Relaxed structures from a DFT study of Pd at the coincidence interface of Ir(111) with Ti-terminated TiN(111)

They can include metastable forms and reference structures, such as a clean host or a free molecule. Learned potentials proposed many of the starting structures, and made any amorphous part.

A periodic cell (Ir95N39PdTi52), relaxed in r2SCAN with the first 42 atoms held:
187
Lattice="10.8748 0 0 -5.4374 9.4178 0 5.4374 -3.1393 22.7769" pbc="T T T"
N 8.325 -2.415 18.509
N 11.258 -1.698 18.538
N 14.237 -1.001 18.509
N 6.295 -0.256 18.518
N 9.211 0.513 18.538
N 12.149 1.181 18.538
N 10.056 3.412 18.509
N 2.066 4.091 18.518
N 7.945 5.579 18.518
N -0.002 6.277 18.484
N 4.222 1.892 18.575
N 7.121 2.71 18.575
N 4.963 4.812 18.575
Ti 12.946 -2.128 19.702
Ti 5.066 -1.48 19.694
Ti 7.995 -0.733 19.702
Ti 10.873 -0.001 19.678
Ti 2.955 0.66 19.691
Ti 5.984 1.402 19.691
Ti 8.822 2.229 19.691
Ti 11.678 2.857 19.702
Ti 3.658 3.531 19.691
Ti 6.664 4.481 19.691
Ti 9.62 5.127 19.694
Ti 1.621 5.767 19.694
Ti 4.53 6.526 19.691
Ir 9.544 -0.803 21.832
Ir 12.232 -0.751 21.832
Ir 10.843 1.551 21.832
Ir -0.002 6.277 21.841
Ir 4.015 -0.765 21.875
Ir 6.721 -0.771 21.879
Ir 8.104 1.493 21.891
Ir 2.676 1.65 21.891
Ir 9.526 3.86 21.875
Ir 1.407 3.979 21.879
Ir 8.178 6.206 21.879
Ir 2.766 6.319 21.875
Ir 5.526 6.272 21.891
Ir 5.365 1.597 22.014
Ir 6.806 3.848 22.014
Ir 4.136 3.97 22.014
Ir -0.025 1.557 1.378
Ir 2.701 1.567 1.366
Ir 5.459 1.57 1.366
Ir 8.161 1.555 1.367
Ir -1.406 3.922 1.404
Ir 1.318 3.896 1.399
Ir 4.064 3.9 1.365
Ir 6.78 3.942 1.366
Ir 2.738 6.24 1.405
Ir -2.723 6.322 1.404
Ir -0.003 6.278 1.442
Ir 5.439 6.288 1.373
Ir 1.398 8.612 1.399
Ir 4.095 8.618 1.379
Ir -4.08 8.658 1.382
Ir -1.34 8.669 1.405
Ir 1.352 0.791 3.593
Ir 4.08 0.8 3.598
Ir 6.798 0.783 3.596
Ir 9.507 0.776 3.591
Ir -0.022 3.13 3.599
Ir 2.712 3.135 3.594
Ir 5.435 3.136 3.592
Ir 8.137 3.131 3.597
Ir -1.376 5.497 3.611
Ir 1.36 5.479 3.606
Ir 4.086 5.48 3.601
Ir 6.792 5.495 3.594
Ir 2.731 7.836 3.598
Ir 5.442 7.847 3.591
Ir -2.721 7.869 3.597
Ir 0.006 7.857 3.608
Ir 2.717 0.003 5.817
Ir 5.454 0.007 5.808
Ir 8.168 0.004 5.809
Ir 10.873 -0.001 5.817
Ir 1.353 2.33 5.795
Ir 4.072 2.349 5.826
Ir 6.798 2.359 5.818
Ir 9.517 2.358 5.821
Ir -0.022 4.707 5.785
Ir 2.724 4.695 5.792
Ir 5.427 4.708 5.818
Ir 8.136 4.72 5.81
Ir -1.367 7.073 5.8
Ir 1.368 7.051 5.804
Ir 4.077 7.058 5.814
Ir 6.782 7.074 5.811
Ir 4.113 -0.762 8.01
Ir 6.835 -0.79 8.005
Ir 9.524 -0.811 8.041
Ir 12.241 -0.763 8.043
Ir 2.753 1.542 8.046
Ir 10.832 1.54 8.045
Ir 5.456 1.576 8.033
Ir 8.146 1.582 8.042
Pd 1.329 3.871 8.005
Ir 4.097 3.897 8.029
Ir 6.77 3.935 8.029
Ir 9.446 3.941 8.011
Ir 2.727 6.247 8.008
Ir -0.017 6.298 7.967
Ir 5.428 6.263 8.04
Ir 8.131 6.313 8.004
Ir 1.294 5.421 10.179
Ir -1.373 5.555 10.168
Ir 0.064 7.815 10.178
Ir 1.323 0.807 10.343
Ir 4.152 0.761 10.312
Ir 6.852 0.759 10.311
Ir -0.107 3.139 10.333
Ir 2.664 3.101 10.339
Ir 8.12 3.204 10.304
Ir 4.018 5.435 10.293
Ir 6.778 5.554 10.315
Ir 2.749 7.764 10.296
Ir -2.673 7.918 10.296
Ir 9.507 0.741 10.354
Ir 5.433 3.136 10.354
Ir 5.463 7.865 10.357
Ti 4.889 -1.407 12.498
Ti 7.918 -0.665 12.497
Ti 10.872 -0.008 12.509
Ti 2.877 0.732 12.484
Ti 5.805 1.475 12.495
Ti 8.802 2.125 12.481
Ti 0.896 2.889 12.502
Ti 3.811 3.64 12.491
Ti 6.689 4.285 12.494
Ti 9.644 4.94 12.501
Ti 1.772 5.886 12.483
Ti 4.632 6.55 12.482
Ti 7.486 7.186 12.496
N 9.596 -1.188 13.646
N 12.534 -0.516 13.647
N 10.486 1.693 13.649
N 0.47 4.603 13.613
N -1.689 6.706 13.612
N 1.212 7.522 13.611
N 4.574 0.253 13.668
N 7.509 0.997 13.675
N 2.544 2.412 13.68
N 5.435 3.137 13.703
N 8.365 3.836 13.666
N 3.364 5.323 13.665
N 6.252 6.001 13.677
Ti 6.261 -0.233 14.846
Ti 2.102 4.111 14.846
Ti 7.941 5.539 14.845
Ti -0.001 6.277 14.81
Ti 11.275 -1.7 14.868
Ti 3.328 -0.98 14.854
Ti 9.199 0.497 14.869
Ti 12.14 1.194 14.871
Ti 4.187 1.925 14.863
Ti 7.113 2.664 14.86
Ti 10.05 3.372 14.858
Ti 5.009 4.826 14.861
Ti 2.925 7.019 14.852
N 12.955 -2.187 16.087
N 5.014 -1.454 16.075
N 7.938 -0.714 16.086
N 10.873 -0.003 16.093
N 2.932 0.709 16.099
N 5.857 1.451 16.112
N 8.79 2.183 16.099
N 11.725 2.895 16.087
N 3.764 3.616 16.112
N 6.685 4.345 16.112
N 9.623 5.069 16.075
N 1.669 5.799 16.074
N 4.583 6.518 16.098
Ti 6.684 -1.928 17.324
Ti 9.605 -1.2 17.316
Ti 12.544 -0.502 17.318
Ti 4.609 0.23 17.342
Ti 7.542 0.976 17.332
Ti 10.469 1.696 17.316
Ti 2.508 2.395 17.332
Ti 8.365 3.876 17.342
Ti 0.425 4.587 17.325
Ti 3.332 5.306 17.34
Ti 6.256 6.042 17.331
Ti 9.197 6.75 17.326
Ti 5.436 3.138 17.377

A periodic cell (Ir95N39PdTi52), relaxed in r2SCAN with the first 42 atoms held:
187
Lattice="10.8748 0 0 -5.4374 9.4178 0 5.4374 -3.1393 22.7769" pbc="T T T"
N 8.325 -2.415 18.509
N 11.258 -1.698 18.538
N 14.237 -1.001 18.509
N 6.295 -0.256 18.518
N 9.211 0.513 18.538
N 12.149 1.181 18.538
N 10.056 3.412 18.509
N 2.066 4.091 18.518
N 7.945 5.579 18.518
N -0.002 6.277 18.484
N 4.222 1.892 18.575
N 7.121 2.71 18.575
N 4.963 4.812 18.575
Ti 12.946 -2.128 19.702
Ti 5.066 -1.48 19.694
Ti 7.995 -0.733 19.702
Ti 10.873 -0.001 19.678
Ti 2.955 0.66 19.691
Ti 5.984 1.402 19.691
Ti 8.822 2.229 19.691
Ti 11.678 2.857 19.702
Ti 3.658 3.531 19.691
Ti 6.664 4.481 19.691
Ti 9.62 5.127 19.694
Ti 1.621 5.767 19.694
Ti 4.53 6.526 19.691
Ir 9.544 -0.803 21.832
Ir 12.232 -0.751 21.832
Ir 10.843 1.551 21.832
Ir -0.002 6.277 21.841
Ir 4.015 -0.765 21.875
Ir 6.721 -0.771 21.879
Ir 8.104 1.493 21.891
Ir 2.676 1.65 21.891
Ir 9.526 3.86 21.875
Ir 1.407 3.979 21.879
Ir 8.178 6.206 21.879
Ir 2.766 6.319 21.875
Ir 5.526 6.272 21.891
Ir 5.365 1.597 22.014
Ir 6.806 3.848 22.014
Ir 4.136 3.97 22.014
Ir -0.023 1.557 1.383
Ir 2.701 1.569 1.367
Ir 5.458 1.57 1.365
Ir 8.158 1.554 1.371
Ir -1.406 3.926 1.408
Ir 1.318 3.897 1.399
Ir 4.063 3.901 1.367
Ir 6.779 3.943 1.366
Ir 2.737 6.241 1.405
Ir -2.726 6.324 1.399
Ir -0.003 6.277 1.442
Ir 5.442 6.29 1.369
Ir 1.398 8.612 1.398
Ir 4.096 8.619 1.379
Ir -4.081 8.657 1.379
Ir -1.341 8.669 1.405
Ir 1.353 0.792 3.596
Ir 4.079 0.8 3.598
Ir 6.799 0.784 3.595
Ir 9.508 0.776 3.59
Ir -0.022 3.13 3.598
Ir 2.714 3.136 3.596
Ir 5.432 3.139 3.592
Ir 8.136 3.133 3.597
Ir -1.374 5.496 3.613
Ir 1.361 5.481 3.609
Ir 4.086 5.481 3.597
Ir 6.79 5.496 3.594
Ir 2.732 7.834 3.598
Ir 5.441 7.846 3.59
Ir -2.72 7.868 3.596
Ir 0.004 7.858 3.607
Ir 2.709 0.006 5.798
Ir 5.464 0.013 5.795
Ir 8.166 0.004 5.811
Ir 10.871 0.001 5.817
Ir 1.352 2.338 5.814
Ir 4.078 2.337 5.829
Ir 6.796 2.36 5.819
Ir 9.507 2.355 5.812
Ir -0.014 4.701 5.799
Ir 2.715 4.689 5.809
Ir 5.424 4.709 5.816
Ir 8.135 4.721 5.809
Ir -1.366 7.063 5.784
Ir 1.361 7.066 5.806
Ir 4.076 7.059 5.812
Ir 6.788 7.08 5.814
Pd 4.106 -0.758 8.012
Ir 6.859 -0.785 8.009
Ir 9.525 -0.803 8.042
Ir 12.213 -0.767 8.042
Ir 2.709 1.592 8.044
Ir 5.465 1.603 8.034
Ir 8.144 1.583 8.041
Ir 10.846 1.57 8.042
Ir 1.332 3.889 8.003
Ir 4.072 3.897 8.033
Ir 6.771 3.938 8.027
Ir 9.469 3.946 8.009
Ir 2.717 6.235 8.009
Ir 0.008 6.259 7.97
Ir 5.424 6.268 8.043
Ir 8.113 6.293 8
Ir 1.299 5.447 10.172
Ir -1.376 5.579 10.166
Ir 0.067 7.826 10.194
Ir 1.333 0.8 10.346
Ir 6.849 0.767 10.298
Ir -0.093 3.148 10.295
Ir 2.665 3.106 10.315
Ir 8.128 3.213 10.308
Ir 4.024 5.443 10.307
Ir 6.779 5.559 10.312
Ir 2.758 7.772 10.295
Ir -2.663 7.929 10.306
Ir 4.158 0.764 10.351
Ir 9.514 0.754 10.356
Ir 5.436 3.147 10.352
Ir 5.463 7.87 10.361
Ti 4.888 -1.407 12.497
Ti 7.915 -0.665 12.495
Ti 10.869 -0.006 12.511
Ti 2.875 0.729 12.49
Ti 5.804 1.476 12.495
Ti 8.799 2.125 12.483
Ti 0.901 2.887 12.496
Ti 3.813 3.646 12.493
Ti 6.689 4.287 12.493
Ti 9.644 4.935 12.492
Ti 1.775 5.88 12.494
Ti 4.632 6.552 12.487
Ti 7.487 7.191 12.484
N 9.595 -1.186 13.647
N 12.532 -0.517 13.65
N 10.486 1.694 13.648
N 0.47 4.601 13.61
N -1.69 6.704 13.612
N 1.213 7.521 13.613
N 4.574 0.254 13.673
N 7.508 0.997 13.675
N 2.544 2.413 13.678
N 5.435 3.137 13.701
N 8.364 3.836 13.665
N 3.367 5.323 13.668
N 6.254 6.003 13.676
Ti 6.261 -0.234 14.846
Ti 2.1 4.109 14.845
Ti 7.941 5.538 14.843
Ti -0.003 6.275 14.808
Ti 11.277 -1.7 14.869
Ti 3.328 -0.982 14.855
Ti 9.198 0.498 14.868
Ti 12.139 1.197 14.872
Ti 4.186 1.925 14.865
Ti 7.111 2.665 14.86
Ti 10.051 3.373 14.853
Ti 5.007 4.824 14.862
Ti 2.926 7.018 14.855
N 12.955 -2.188 16.088
N 5.013 -1.455 16.074
N 7.938 -0.713 16.087
N 10.872 -0.002 16.093
N 2.932 0.709 16.1
N 5.857 1.451 16.112
N 8.79 2.184 16.099
N 11.724 2.896 16.087
N 3.764 3.616 16.113
N 6.686 4.345 16.112
N 9.623 5.069 16.074
N 1.668 5.798 16.074
N 4.584 6.519 16.1
Ti 6.684 -1.928 17.324
Ti 9.605 -1.2 17.317
Ti 12.544 -0.501 17.318
Ti 4.609 0.23 17.342
Ti 7.542 0.976 17.332
Ti 10.469 1.695 17.317
Ti 2.509 2.395 17.332
Ti 8.366 3.875 17.341
Ti 0.425 4.587 17.325
Ti 3.333 5.306 17.341
Ti 6.256 6.042 17.33
Ti 9.197 6.75 17.326
Ti 5.436 3.138 17.378

A periodic cell (Ir95N39PdTi52), relaxed in r2SCAN with the first 42 atoms held:
187
Lattice="10.8748 0 0 -5.4374 9.4178 0 5.4374 -3.1393 22.7769" pbc="T T T"
N 8.325 -2.415 18.509
N 11.258 -1.698 18.538
N 14.237 -1.001 18.509
N 6.295 -0.256 18.518
N 9.211 0.513 18.538
N 12.149 1.181 18.538
N 10.056 3.412 18.509
N 2.066 4.091 18.518
N 7.945 5.579 18.518
N -0.002 6.277 18.484
N 4.222 1.892 18.575
N 7.121 2.71 18.575
N 4.963 4.812 18.575
Ti 12.946 -2.128 19.702
Ti 5.066 -1.48 19.694
Ti 7.995 -0.733 19.702
Ti 10.873 -0.001 19.678
Ti 2.955 0.66 19.691
Ti 5.984 1.402 19.691
Ti 8.822 2.229 19.691
Ti 11.678 2.857 19.702
Ti 3.658 3.531 19.691
Ti 6.664 4.481 19.691
Ti 9.62 5.127 19.694
Ti 1.621 5.767 19.694
Ti 4.53 6.526 19.691
Ir 9.544 -0.803 21.832
Ir 12.232 -0.751 21.832
Ir 10.843 1.551 21.832
Ir -0.002 6.277 21.841
Ir 4.015 -0.765 21.875
Ir 6.721 -0.771 21.879
Ir 8.104 1.493 21.891
Ir 2.676 1.65 21.891
Ir 9.526 3.86 21.875
Ir 1.407 3.979 21.879
Ir 8.178 6.206 21.879
Ir 2.766 6.319 21.875
Ir 5.526 6.272 21.891
Ir 5.365 1.597 22.014
Ir 6.806 3.848 22.014
Ir 4.136 3.97 22.014
Ir -0.027 1.56 1.379
Ir 2.699 1.571 1.365
Ir 5.457 1.572 1.366
Ir 8.159 1.558 1.365
Ir -1.41 3.924 1.408
Ir 1.319 3.898 1.404
Ir 4.062 3.904 1.366
Ir 6.778 3.946 1.364
Ir 2.736 6.243 1.405
Ir -2.728 6.327 1.399
Ir -0.004 6.284 1.445
Ir 5.44 6.292 1.369
Ir 1.396 8.614 1.398
Ir 4.093 8.622 1.379
Ir -4.082 8.66 1.379
Ir -1.344 8.671 1.403
Ir 1.347 0.795 3.588
Ir 4.075 0.804 3.593
Ir 6.793 0.787 3.593
Ir 9.504 0.78 3.59
Ir -0.027 3.134 3.599
Ir 2.71 3.14 3.598
Ir 5.431 3.142 3.59
Ir 8.134 3.139 3.6
Ir -1.379 5.5 3.608
Ir 1.356 5.484 3.608
Ir 4.085 5.486 3.597
Ir 6.787 5.501 3.594
Ir 2.731 7.839 3.597
Ir -2.726 7.873 3.597
Ir 0.002 7.86 3.61
Ir 5.438 7.851 3.59
Ir 2.72 0.014 5.816
Ir 5.446 0.005 5.793
Ir 8.157 0.015 5.814
Ir 10.866 0.005 5.814
Ir 1.348 2.346 5.812
Ir 4.066 2.357 5.8
Ir 6.8 2.369 5.804
Ir 9.501 2.361 5.814
Ir -0.018 4.705 5.8
Ir 2.708 4.693 5.809
Ir 5.42 4.704 5.823
Ir 8.131 4.725 5.811
Ir -1.372 7.082 5.799
Ir 1.361 7.066 5.797
Ir 4.072 7.066 5.812
Ir 6.776 7.08 5.808
Ir 4.09 -0.769 8.003
Ir 6.842 -0.8 8
Ir 9.521 -0.797 8.043
Ir 12.238 -0.756 8.043
Ir 2.7 1.579 8.039
Pd 5.456 1.587 8.048
Ir 8.165 1.583 8.043
Ir 10.844 1.576 8.043
Ir 1.328 3.898 8.004
Ir 4.057 3.926 8.027
Ir 6.779 3.967 8.027
Ir 9.465 3.951 8.011
Ir 2.713 6.24 8.005
Ir -0.012 6.289 7.966
Ir 5.419 6.271 8.043
Ir 8.123 6.321 8.002
Ir 1.284 5.463 10.174
Ir -1.385 5.58 10.177
Ir 0.05 7.844 10.156
Ir 4.146 0.79 10.336
Ir 9.512 0.758 10.35
Ir 2.668 3.112 10.298
Ir -0.099 3.155 10.298
Ir 8.117 3.211 10.293
Ir 4.014 5.45 10.307
Ir 6.772 5.565 10.317
Ir 2.743 7.776 10.289
Ir -2.683 7.936 10.297
Ir 1.321 0.815 10.361
Ir 6.852 0.762 10.36
Ir 5.432 3.146 10.387
Ir 5.456 7.876 10.352
Ti 4.898 -1.416 12.496
Ti 7.923 -0.663 12.496
Ti 10.876 -0.008 12.51
Ti 2.882 0.717 12.482
Ti 5.806 1.474 12.504
Ti 8.798 2.122 12.482
Ti 0.903 2.881 12.495
Ti 3.816 3.64 12.495
Ti 6.689 4.283 12.494
Ti 9.651 4.931 12.494
Ti 1.783 5.87 12.496
Ti 4.639 6.548 12.486
Ti 7.495 7.179 12.494
N 9.6 -1.189 13.647
N 12.536 -0.523 13.649
N 10.487 1.691 13.646
N 0.476 4.596 13.612
N -1.683 6.7 13.612
N 1.218 7.516 13.606
N 4.578 0.243 13.67
N 7.513 0.994 13.684
N 2.548 2.405 13.673
N 5.436 3.136 13.708
N 8.367 3.833 13.665
N 3.373 5.319 13.671
N 6.257 5.999 13.679
Ti 6.264 -0.237 14.846
Ti 2.105 4.104 14.847
Ti 7.946 5.536 14.844
Ti 0.002 6.272 14.808
Ti 11.277 -1.702 14.87
Ti 3.331 -0.984 14.856
Ti 9.204 0.496 14.871
Ti 12.142 1.194 14.869
Ti 4.187 1.918 14.865
Ti 7.114 2.663 14.863
Ti 10.054 3.369 14.854
Ti 5.011 4.823 14.864
Ti 2.927 7.016 14.853
N 12.957 -2.19 16.088
N 5.016 -1.458 16.074
N 7.941 -0.715 16.087
N 10.874 -0.004 16.093
N 2.933 0.706 16.1
N 5.859 1.449 16.114
N 8.792 2.182 16.1
N 11.726 2.893 16.086
N 3.766 3.613 16.113
N 6.688 4.344 16.113
N 9.625 5.066 16.074
N 1.671 5.796 16.074
N 4.585 6.517 16.1
Ti 6.685 -1.929 17.326
Ti 9.606 -1.201 17.318
Ti 12.545 -0.502 17.317
Ti 4.61 0.229 17.342
Ti 7.541 0.975 17.331
Ti 10.47 1.694 17.316
Ti 2.509 2.394 17.331
Ti 8.366 3.875 17.342
Ti 0.425 4.587 17.325
Ti 3.333 5.306 17.341
Ti 6.258 6.041 17.331
Ti 9.198 6.749 17.326
Ti 5.436 3.137 17.378

A periodic cell (Ir95N39PdTi52), relaxed in r2SCAN with the first 42 atoms held:
187
Lattice="10.8748 0 0 -5.4374 9.4178 0 5.4374 -3.1393 22.7769" pbc="T T T"
N 8.325 -2.415 18.509
N 11.258 -1.698 18.538
N 14.237 -1.001 18.509
N 6.295 -0.256 18.518
N 9.211 0.513 18.538
N 12.149 1.181 18.538
N 10.056 3.412 18.509
N 2.066 4.091 18.518
N 7.945 5.579 18.518
N -0.002 6.277 18.484
N 4.222 1.892 18.575
N 7.121 2.71 18.575
N 4.963 4.812 18.575
Ti 12.946 -2.128 19.702
Ti 5.066 -1.48 19.694
Ti 7.995 -0.733 19.702
Ti 10.873 -0.001 19.678
Ti 2.955 0.66 19.691
Ti 5.984 1.402 19.691
Ti 8.822 2.229 19.691
Ti 11.678 2.857 19.702
Ti 3.658 3.531 19.691
Ti 6.664 4.481 19.691
Ti 9.62 5.127 19.694
Ti 1.621 5.767 19.694
Ti 4.53 6.526 19.691
Ir 9.544 -0.803 21.832
Ir 12.232 -0.751 21.832
Ir 10.843 1.551 21.832
Ir -0.002 6.277 21.841
Ir 4.015 -0.765 21.875
Ir 6.721 -0.771 21.879
Ir 8.104 1.493 21.891
Ir 2.676 1.65 21.891
Ir 9.526 3.86 21.875
Ir 1.407 3.979 21.879
Ir 8.178 6.206 21.879
Ir 2.766 6.319 21.875
Ir 5.526 6.272 21.891
Ir 5.365 1.597 22.014
Ir 6.806 3.848 22.014
Ir 4.136 3.97 22.014
Ir -0.025 1.559 1.377
Ir 2.698 1.568 1.37
Ir 5.46 1.568 1.37
Ir 8.16 1.556 1.365
Ir -1.406 3.923 1.404
Ir 1.317 3.897 1.398
Ir 4.064 3.904 1.371
Ir 6.78 3.943 1.366
Ir 2.738 6.24 1.404
Ir -2.726 6.325 1.399
Ir -0.003 6.278 1.441
Ir 5.442 6.29 1.367
Ir 1.397 8.613 1.397
Ir 4.095 8.619 1.378
Ir -4.08 8.658 1.378
Ir -1.342 8.669 1.404
Ir 1.35 0.792 3.594
Ir 4.077 0.8 3.598
Ir 6.797 0.784 3.598
Ir 9.507 0.777 3.587
Ir -0.024 3.132 3.597
Ir 2.711 3.136 3.595
Ir 5.434 3.138 3.592
Ir 8.137 3.136 3.596
Ir -1.375 5.497 3.609
Ir 1.358 5.481 3.607
Ir 4.086 5.481 3.598
Ir 6.793 5.496 3.594
Ir 2.732 7.835 3.595
Ir 5.441 7.847 3.589
Ir -2.721 7.867 3.598
Ir 0.004 7.855 3.607
Ir 2.716 0.004 5.812
Ir 5.452 0.009 5.808
Ir 8.159 0.006 5.792
Ir 10.877 0.005 5.798
Ir 1.351 2.338 5.813
Ir 4.078 2.346 5.819
Ir 9.507 2.346 5.817
Ir 6.797 2.361 5.816
Ir -0.014 4.7 5.798
Ir 2.715 4.689 5.809
Ir 5.425 4.708 5.817
Ir 8.136 4.722 5.809
Ir 4.075 7.048 5.795
Ir -1.368 7.075 5.798
Ir 1.375 7.064 5.803
Ir 6.772 7.08 5.82
Ir 4.112 -0.757 8.008
Ir 6.811 -0.782 7.995
Ir 12.266 -0.761 8.043
Ir 2.727 1.572 8.044
Ir 5.456 1.581 8.03
Ir 8.135 1.605 8.037
Ir 10.86 1.591 8.04
Ir 1.334 3.89 8.004
Ir 4.073 3.9 8.03
Ir 6.773 3.936 8.029
Ir 9.471 3.943 8.01
Ir 2.707 6.214 8.006
Ir 5.436 6.24 8.037
Ir -0.003 6.281 7.967
Ir 8.128 6.317 8.004
Pd 9.53 -0.803 8.06
Ir 1.295 5.448 10.175
Ir -1.376 5.565 10.172
Ir 0.065 7.818 10.172
Ir 1.316 0.795 10.341
Ir 4.149 0.769 10.311
Ir 6.859 0.754 10.294
Ir -0.093 3.147 10.298
Ir 2.665 3.1 10.316
Ir 5.435 3.139 10.35
Ir 8.128 3.206 10.306
Ir 4.03 5.449 10.294
Ir 6.784 5.555 10.308
Ir 2.755 7.763 10.335
Ir -2.671 7.922 10.294
Ir 9.503 0.751 10.391
Ir 5.474 7.861 10.408
Ti 4.887 -1.409 12.496
Ti 7.919 -0.668 12.502
Ti 10.872 -0.01 12.517
Ti 2.876 0.731 12.481
Ti 5.806 1.474 12.488
Ti 8.809 2.116 12.482
Ti 0.902 2.888 12.498
Ti 3.815 3.645 12.492
Ti 6.691 4.284 12.491
Ti 9.645 4.936 12.497
Ti 1.774 5.882 12.498
Ti 4.627 6.552 12.494
Ti 7.483 7.186 12.495
N 0.47 4.601 13.612
N -1.688 6.703 13.611
N 1.211 7.521 13.615
N 9.596 -1.188 13.656
N 12.534 -0.517 13.65
N 4.575 0.253 13.665
N 7.509 0.998 13.677
N 10.489 1.695 13.652
N 2.546 2.412 13.677
N 5.437 3.135 13.699
N 8.364 3.835 13.666
N 3.365 5.321 13.669
N 6.252 6.002 13.676
Ti 6.26 -0.233 14.846
Ti 2.102 4.109 14.845
Ti 7.941 5.54 14.845
Ti -0.006 6.276 14.811
Ti 11.277 -1.7 14.875
Ti 3.33 -0.98 14.853
Ti 9.2 0.498 14.872
Ti 12.142 1.197 14.872
Ti 4.187 1.923 14.859
Ti 7.111 2.666 14.859
Ti 10.051 3.373 14.856
Ti 5.009 4.824 14.862
Ti 2.923 7.018 14.858
N 12.957 -2.188 16.088
N 5.014 -1.455 16.074
N 7.938 -0.713 16.089
N 10.873 -0.002 16.095
N 2.933 0.709 16.099
N 5.857 1.451 16.111
N 8.79 2.184 16.099
N 11.725 2.895 16.087
N 3.765 3.615 16.112
N 6.685 4.345 16.112
N 9.623 5.069 16.075
N 1.668 5.797 16.076
N 4.584 6.517 16.101
Ti 6.684 -1.928 17.326
Ti 9.605 -1.2 17.318
Ti 12.545 -0.501 17.318
Ti 4.608 0.23 17.341
Ti 7.542 0.976 17.331
Ti 10.469 1.695 17.317
Ti 2.509 2.395 17.331
Ti 8.366 3.876 17.341
Ti 0.425 4.587 17.326
Ti 3.333 5.306 17.342
Ti 6.256 6.042 17.332
Ti 9.197 6.75 17.326
Ti 5.436 3.138 17.376
